First-principles data

According to HSE06, Sn3MgO4 [Amm2] (+1.5% shear strain between [010] and [100]) has a calculated electronic band gap of 1.48 eV.